orthorhombic TiPtSi (Pnma, No. 62)
functional: PET-OMat-S (machine-learned potential)
formation energy: -1.00 eV/atom

monoclinic C6H4BCl3N2Se (C2/m, No. 12)
functional: DFT-LDA
remark: doubtful: it includes the strain energy of another functional's geometry
formation energy: -0.30 eV/atom

orthorhombic GeSnC (Ima2, No. 46)
functional: PET-OMAD-S (machine-learned potential)
formation energy: 0.58 eV/atom

rhombohedral Co3Ni3In2 (R3m, No. 160)
functional: DFT (PBEsol)
formation energy: 0.11 eV/atom

orthorhombic TiNb3Ga4 (Pmm2, No. 25)
functional: vdW-DF3-opt1
formation energy: -0.39 eV/atom

orthorhombic TiTaO4 (Cmc21, No. 36)
functional: DFT (PBEsol)
formation energy: -2.79 eV/atom

Ta5Sb (P-62m)
functional: DFT-LDA
formation energy: 0.21 eV/atom

cubic RuPdP (F-43m, No. 216)
functional: DFT (PBEsol)
formation energy: -0.53 eV/atom

FeCo2Ni (I4/mmm)
functional: BLYP
formation energy: -0.01 eV/atom

Ga2AlP3 (Cm), Cm order with 44% unlike pairs
functional: PBEsol+D3(BJ)
formation energy: -0.39 eV/atom

tetragonal MnAu9Co2 (P4/mmm, No. 123)
functional: OFR2
remark: doubtful: it includes the strain energy of another functional's geometry
formation energy: 0.13 eV/atom

tetragonal Ru2Mo2Si3Ge (P4mm, No. 99)
functional: r2SCAN meta-GGA
formation energy: -0.25 eV/atom